Calculated properties

Calculations on a boron–bismuth defect pair (B_Si–Bi_Si) in diamond cubic Si [Fd-3m, No. 227] (charge 0, atom: B with 3 Si at 2.06 to 2.07 Å and 1 Bi at 2.40 Å, part of the defect) with r²SCAN ΔSCF (remark: such values missed their lab check, which had only other elements; one k-point can split like atoms by about 0.3 eV) yield a core-level B 1s binding-energy shift (relative to B on Si's site at charge -1) of 0.67 eV, an initial-state part of the B 1s shift (relative to B on Si's site at charge -1) of 0.77 eV and a final-state (screening) part of the B 1s shift (relative to B on Si's site at charge -1) of -0.10 eV. With ωB97X-D3(BJ), we obtain for gaseous SiHClBr⁻ (singlet, anion of: bromochlorosilyl radical) a Hirshfeld charge on the Si atom of -0.14 e, a Hirshfeld charge on the H atom of -0.15 e, a Hirshfeld charge on the Cl atom of -0.34 e and a Hirshfeld charge on the Br atom of -0.37 e. With r²SCAN ΔSCF on r²SCAN+rVV10 geometries, we obtain for an N atom (bonded to C and Nb) of gaseous (tert-butylimido)tris(diethylamido)niobium (Nb(NtBu)(NEt2)3) (isolated molecule) (remark: its lab check passed, but lacked some of these elements) a core-level N 1s binding energy (from the vacuum level, calibrated to one measured line) of 401.62 eV, a core-level N 1s binding-energy shift (relative to N bonded to 3 H in gaseous NH3) of -3.90 eV, an initial-state part of the N 1s shift (relative to N bonded to 3 H in gaseous NH3) of -0.81 eV and a final-state (screening) part of the N 1s shift (relative to N bonded to 3 H in gaseous NH3) of -3.09 eV. With BEEF-vdW on rescaled rev-vdW-DF2 geometries, we obtain for substitutional Hf at the Co site 0.9 Å below the Co/Si-terminated CoSi(100) surface (remark: the same calculation in rev-vdW-DF2 missed its lab check on pure metals; the clean slab may be magnetic) a substitution energy (Hf taken from solid Hf, Co returned to ferromagnetic solid Co) of 0.18 eV. With r²SCAN+rVV10, we obtain for the etch step HCl(g) → Cl (on 2 Sr) + H (on 1 OH) (HCl splitting its H-Cl bond, starting over Sr and O) on hydroxylated tetragonal SrTiO3(001), SrO-ended, with 3.3 OH that bridge two Sr and 3.3 lattice OH per nm² (1.21 nm² cell) (remark: the surface is metastable, as it has a lower form) a zero-point correction to the reaction energy (from the separated reactants to the product) of 0.15 eV. With HSE06 ΔSCF on r²SCAN+rVV10 geometries, we obtain for a Cl atom (bonded to Si, and to Mg of the surface; one of 2 alike) of intact adsorbed SiH2Cl2 on clean MgO(100) surface (coverage 0.71 per nm²) (remark: not checked against measurements; a bond of the surface opens) a core-level Cl 2p3/2 binding-energy shift (relative to Cl bonded to Si in gaseous SiH2Cl2) of -3.50 eV. With r²SCAN+rVV10, we obtain for a substrate-free Hf0.5Zr0.5O2 film 4 cation layers thick, cut parallel to the (011) plane of the monoclinic P21/c crystal (Hf and Zr in alternate planes, bare) (remark: this method missed its lab check) a change from the bulk in the spacing between cation layers 1 and 2 (counted from the surface, mean of both faces) of -21.6 % and a change from the bulk in the spacing between cation layers 2 and 3 (counted from the surface, mean of both faces) of 12.5 %. With RPBE//rev-vdW-DF2, we obtain for adsorbed (CH3)3CNH2 on Mo(111) (remark: the same calculation in rev-vdW-DF2 missed its lab check on binding energies) a harmonic free energy of adsorption at 10 Pa (200 °C) of 0.69 eV, a harmonic free energy of adsorption at 10 Pa (300 °C) of 0.94 eV and a harmonic free energy of adsorption at 10 Pa (400 °C) of 1.19 eV. Calculations on BOC(CF3)(CHC(CF3)(O)) adsorbed on Rh(211) with rev-vdW-DF2 yield a longest C-F bond length within the adsorbate of 1.36 Å. Calculations on an O atom (in C4FeO4; bonded to C; one of 4 alike) of reacted Fe(CO)5 (split into C4FeO4 (on Cu) and CO (on Cu)) on pristine Cu(111) (coverage 1.14 per nm²) with r²SCAN ΔSCF on r²SCAN+rVV10 geometries (remark: not checked against measurements; other products may be lower) yield a core-level O 1s binding-energy shift (relative to O bonded to C in gaseous Fe(CO)5, the mean over its unlike such atoms, after adding the adsorbate-free surface's work function) of -3.61 eV, an initial-state part of the O 1s shift (relative to O bonded to C in gaseous Fe(CO)5, the mean over its unlike such atoms, after adding the adsorbate-free surface's work function) of -0.67 eV and a final-state (screening) part of the O 1s shift (relative to O bonded to C in gaseous Fe(CO)5, the mean over its unlike such atoms, after adding the adsorbate-free surface's work function) of -2.94 eV. With RPBE on rescaled r²SCAN geometries, we obtain for a freestanding NW (wire axis ∥ [010], D = 0.74 nm) of orthorhombic Ir1 Si1 [Pnma, No. 62] (10 atoms per repeat, as Ir5Si5, 300 K, current along the wire) (remark: not checked against measurements; functionals differ widely on its moments; its moments gain little, and may vanish with more k-points) a ballistic conductance (Fermi level shifted by -0.2 eV) of 2.15 G₀, a ballistic conductance (Fermi level shifted by -0.1 eV) of 3.01 G₀, a ballistic conductance (Fermi level shifted by +0.1 eV) of 4.51 G₀ and a ballistic conductance (Fermi level shifted by +0.2 eV) of 4.15 G₀. Calculations on Si0.5Ge0.5(100)-(2×1), with one H on each dimer atom, after adsorbing 0.8 HF per nm² (1.23 nm² cell) with r²SCAN+rVV10 (remark: a rebuilt layer, which a real surface needn't reach; one random arrangement of the alloy; this method missed its lab check on level shifts) yield a shift of the vacuum level from the unmodified surface (against the potential deep in the slab) of 0.07 eV. Calculations on the polar Pca2₁ phase of HfO2 with 6.25 cat.% In and 6.25 cat.% Nb (stress-free, one quasi-random Hf28In2Nb2O64 cell, single domain, axis 1 the long one and 3 along the polarization as counted from fluorite) with r2SCAN (remark: not checked against measurements) yield a piezoelectric constant d33 of -1.6 pm/V, a piezoelectric constant d31 of -5.3 pm/V, a piezoelectric constant d32 of -1.5 pm/V, a piezoelectric constant d15 of -4.0 pm/V, a piezoelectric constant d24 of 7.0 pm/V and a piezoelectric constant d33,f of a clamped film (along c) of -3.38 pm/V. Calculations on the gas-phase reaction MoOF4 + cyclo[OSiH2OSiH2] → MoO(OSiH2OSiH2F)F3 (second reactant: a molecular model of a siloxane ring of two Si; surface modeled: silica) with ωB97X-D3(BJ) (remark: the new group bends back onto the metal, which a surface may not allow) yield a reaction entropy at 298 K and 1 bar of -143.3 J/(mol K) and a zero-point contribution to the reaction enthalpy of 5.2 kJ/mol. Calculations on the reaction Hf(NMe2)4 → Hf(NMe2)3* + NMe2* (Hf(NMe2)4 = tetrakis(dimethylamido)hafnium) at a full inhibitor layer of methoxytrimethylsilane (bound by SiMe3(OMe) → SiC4H11O* + ½ H2; 2.5 per nm²) on bare Ru(0001) surface (1.57 nm² cell, gas at 10 Pa) with transition-state theory on r²SCAN+rVV10 (remark: not checked against measurements; from a constrained structure, not a true saddle; the inhibitors move aside, over an unknown barrier; with estimated vibrations) yield a log10 of the prefactor of the reaction from the adsorbed state in s⁻¹ (250 °C) of 8.6 and a log10 of the rate constant of the reaction from the adsorbed state in s⁻¹ (250 °C) of -1.7. With ωB97X-D3(BJ), we obtain for the gas-phase reaction NH3 + Si(OH)(OSiH3)3 → H2O + Si(NH2)(OSiH3)3 (second reactant: a molecular model of a lone silanol; surface modeled: silica) a H-O distance (new bond in the first product) of 0.96 Å, a H-O Mayer bond order (new bond in the first product) of 1.00, a Si-N distance (new bond in the second product) of 1.70 Å, a Si-N Mayer bond order (new bond in the second product) of 1.31 and a Hirshfeld charge on the Si at the reaction site in the second product of 0.58 e.